First-principles data

| crystal | system | functional | remark | log₁₀ of the uptake-rate ratio of oxidized Co to SiO2 at 150 °C |
|---|---|---|---|---|
| wurtzite CoO(0001) with 5.7 bridging OH per nm² (a model of cobalt's native oxide) versus amorphous SiO2 with 4.1 OH per nm² | initial uptake of tricarbonyl(trimethylenemethane)ruthenium after the inhibitor acetic acid (100 Pa; a layer with a one-molecule gap in each cell wherever it stays), partial pressure of the precursor: 10 Pa | transition-state theory on r²SCAN+rVV10 (no better than guessing on published processes) | this method missed its lab check on sticking probabilities; first steps on ideal surfaces, not a film's selectivity; one patch of a glass that a learned potential made; the reference surface relaxed to a lower form; the slab has a lower form; this approach missed its lab check on selectivity; uptake on oxidised Co may be too high | -0.9 |